At the r²SCAN shifted to the HSE06 gap level, Na3SbO4 in P2/c shows a static index of refraction (electronic only) of 1.72, an optical dielectric constant of 2.97, a real part of the complex refractive index at 589 nm of 1.75, a Δn (long-wavelength limit) of 0.049, a Δn(589 nm) of 0.054 and a constringence of 35.
At the r²SCAN+rVV10 level, RbKAgSb in P21/m shows a mh* (⊥ ab plane) of 2.2 m_0, a b-axis hole mass mh,b of 2.8 m_0 and a hole effective mass along the a axis of 5.4 m_0.